DFT results

monoclinic Na<sub>2</sub>BaCeSe<sub>4</sub> (space group P2/m, monoclinic); r2SCAN+rVV10; mean Bader basin volume V<sub>Bader</sub> of Na 10.3 Å^3; mean Bader basin volume V<sub>Bader</sub> of Ba 26.8 Å^3; mean Bader basin volume V<sub>Bader</sub> of Ce 20.1 Å^3; mean Bader basin volume V<sub>Bader</sub> of Se 40.7 Å^3
triclinic (C<sub>4</sub>H<sub>4</sub>N<sub>2</sub>)(C<sub>4</sub>H<sub>4</sub>O<sub>4</sub>) (space group P-1, triclinic); r2SCAN+rVV10; mean Bader basin volume V<sub>Bader</sub> of C 8.6 Å^3; mean Bader basin volume V<sub>Bader</sub> of H 4.5 Å^3; mean Bader basin volume V<sub>Bader</sub> of O 17.2 Å^3; mean Bader basin volume V<sub>Bader</sub> of N 14.0 Å^3
cubic VCoRhGa (space group F-43m, cubic); DFT (r2SCAN); volume dependence of the magnetic moment, ∂ln m/∂ln V 0.29; bulk modulus of elasticity 212 GPa
monoclinic TlHgCoCl<sub>5</sub> (space group C2/c, monoclinic); r2SCAN+U+rVV10; c-axis hole mass m<sub>h</sub>,c 1.9 m₀; m<sub>h</sub>* (⊥ bc plane) 13 m₀; hole effective mass along the b axis 17 m₀